DFT results

Compound & Case & Theory & Remark & Result \\
\hline
an N vacancy with added H near the interface of h-BN on monolayer MoS2 & 1.8 Å into the h-BN from interface 1 & HISS & one site in one model; includes a wider rearrangement of the stack; not checked against measurements & H binding energy vs. the free atom, positive when bound, EF at the 1L-MoS2 VBM 3.14 eV; passivation energy relative to a free H atom (positive for binding), mid-gap Fermi level of monolayer MoS2 2.07 eV \\
N on Si's site with added H near the interface of nitrided SiO2 on Si(001) & at a depth of 7.6 Å in the Si from interface 1 & r2SCAN & one site in one model; the passivant doesn't stay bonded at the defect; not checked against measurements & detachment energy of hydrogen as a free atom, with the charge state staying at 0 2.95 eV; energy required to remove H as a free atom with EF at the top of the Si valence band 2.86 eV; hydrogen binding energy referenced to the free atom for a Fermi level in the middle of the silicon band gap (positive when bound) 2.95 eV; E_bind (isolated H atom reference, EF = E_CBM(Si), > 0 if bound) 2.87 eV \\
an O dangling bond (backed by one Ge) with added H near the interface of GeO2 on Ge(110) & 1.6 Å into the amorphous GeO2 from interface 1 & HSE06 & one site in one model; a nearby site is lower; a lower state of another sort isn't counted; a lower structure may be missing; not checked against measurements & E_bind (isolated H atom reference, EF = E_CBM(Ge), > 0 if bound) 3.65 eV \\
Pt on Si's site with added H near the interface of HfO2/SiO2 on Si0.75Ge0.25(001) strained to Si & 3.1 Å into the Si0.75Ge0.25 from interface 1, the upper (001) face of Si0.75Ge0.25 against SiO2 & HSE06 & one site in one model; not checked against measurements & detachment energy of hydrogen as a free atom, with the charge state staying at 0 2.21 eV; detachment energy of hydrogen as a free atom, with the charge state staying at -1 2.54 eV; detachment energy of hydrogen as a free atom, with the charge state staying at -2 2.26 eV; binding energy with respect to free atomic hydrogen (positive if favorable) for a Fermi level at the Si0.75Ge0.25 valence band edge 2.21 eV; binding energy relative to an isolated H atom with the Fermi level at midgap of Si0.75Ge0.25 (positive = bound) 2.46 eV; Eb vs. free H atom (EF = Ec of Si0.75Ge0.25, > 0 if bound) 2.53 eV \\
near-interfacial V_O defect with one H atom added, a-HfO2 on a-InGaZnO4 & 6.3 Å into the a-InGaZnO4 from interface 1 & HISS & one site in one model; a nearby site is lower; a lower state of another sort isn't counted; a lower structure may be missing; the passivant doesn't stay bonded at the defect; includes a wider rearrangement of the stack; its depth differs with its charge; not checked against measurements & detachment energy of hydrogen as a free atom, with the charge state staying at +2 2.59 eV; binding energy of H relative to a free H atom (positive if bound), Fermi level at the VBM of amorphous InGaZnO4 6.09 eV; energy required to remove the H atom to a free atom, with the Fermi level at midgap of amorphous InGaZnO4 4.31 eV \\
N_O with added H near the a-HfO2/a-InGa3Zn2O8 interface & 0.6 Å into the a-InGa3Zn2O8 from interface 1 & HISS & one site in one model; includes a wider rearrangement of the stack; the passivant doesn't stay bonded at the defect; not checked against measurements & detachment energy of hydrogen as a free atom, with the charge state staying at +4 3.93 eV; detachment energy of hydrogen as a free atom, with the charge state staying at +3 3.19 eV; detachment energy of hydrogen as a free atom, with the charge state staying at +2 2.96 eV; detachment energy of hydrogen as a free atom, with the charge state staying at +1 3.16 eV \\
N vacancy plus H close to the interface between Al2O3 and the (0001) face of GaN & N-face GaN(000-1)/Al2O3, interface no. 2, 6.2 Å on the GaN side & HSE06 & one site in one model; the passivant doesn't stay bonded at the defect; not checked against measurements & detachment energy of hydrogen as a free atom, with the charge state staying at +2 3.31 eV; binding energy with respect to free atomic hydrogen (positive if favorable) for a Fermi level at the GaN valence band edge 2.88 eV; binding energy relative to an isolated H atom with the Fermi level at midgap of GaN (positive = bound) 2.06 eV \\
near-interfacial V_O defect with one H atom added, a-HfO2 on a-Al2O3 & 5.5 Å into the a-HfO2 from interface 1 & r2SCAN & one site in one model; a lower structure may be missing; the passivant doesn't stay bonded at the defect; includes a wider rearrangement of the stack; an unsure charge correction; not checked against measurements & binding energy of H relative to a free H atom (positive if bound), Fermi level at the VBM of amorphous HfO2 4.80 eV; energy required to remove the H atom to a free atom, with the Fermi level at midgap of amorphous HfO2 2.58 eV \\
In dangling bond (backed by two As and two O) with added H near the interface of Al2O3 on In-terminated InAs(001) & depth 1.0 Å in InAs from interface 1, upper cation-terminated InAs(001)/Al2O3 interface & HSE06 & one site in one model; a lower structure may be missing; not checked against measurements & Eb vs. free H atom (EF = Ec of InAs, > 0 if bound) 0.61 eV \\
a C dangling bond (backed by three Si, a C adatom over a second-layer C) with added H near the interface of nitrided SiO2 on the polar faces of 4H-SiC & 0.4 Å into the amorphous SiO2 from interface 1, the Si face, (0001), of 4H-SiC against nitrided SiO2 & HSE06 & one site in one model; a lower structure may be missing; the defect moves or rebonds away from this site; this method missed its lab check & detachment energy of hydrogen as a free atom, with the charge state staying at +1 2.30 eV \\
interfacial N dangling bond backed by two Si and one Al, with H added, in Si3N4 on the polar faces of Al0.25Ga0.75N & 1.1 Å inside a-Si3N4, from interface 1, the metal face (0001) of Al0.25Ga0.75N against Si3N4 & r2SCAN & one site in one model; a lower structure may be missing; not checked against measurements & binding energy relative to an isolated H atom with the Fermi level at midgap of Al0.25Ga0.75N (positive = bound) 3.60 eV; Eb vs. free H atom (EF = Ec of Al0.25Ga0.75N, > 0 if bound) 2.15 eV \\
C_O with added H near the a-HfO2/a-InGaZn4O7 interface & 0.2 Å into the a-HfO2 from interface 1 & r2SCAN & one site in one model; includes a wider rearrangement of the stack; the passivant doesn't stay bonded at the defect; not checked against measurements & detachment energy of hydrogen as a free atom, with the charge state staying at +4 1.16 eV; detachment energy of hydrogen as a free atom, with the charge state staying at +3 2.60 eV; detachment energy of hydrogen as a free atom, with the charge state staying at +2 2.31 eV; detachment energy of hydrogen as a free atom, with the charge state staying at +1 3.06 eV \\